Computed values

According to DD-PBE0 on HSE06 geometries, C on Si's site next to F on C's site in 4H-SiC (space group P63mc) (4H polytype, charge 0, spin 1/2, on the hexagonal site of Si and the quasi-cubic site of C, about Cs symmetry) has a net spin on all the C atoms of 0.73 electrons, a net spin on all the F atoms of 0.01 electrons and a net spin on all the Si atoms of 0.25 electrons.